DFT results

When an O atom (bonded to 1 In and 3 Zn; 3.20 Å from the defect) at interstitial H (charge +1; as a hydroxyl; nearest metals In at 2.5 Å, Zn at 2.5 Å, Zn at 2.6 Å, Zn at 2.8 Å and Zn at 2.8 Å) in In-Zn-O in the amorphous phase (In:Zn at. ratio 1:5) is calculated with LAK on r2SCAN geometries (remark: such values missed their lab check; a learned potential made the glass; includes a lasting rearrangement of the glass; the sign means little, as η is near 1), the NQCC C_Q for ¹⁷O is 3.25 MHz.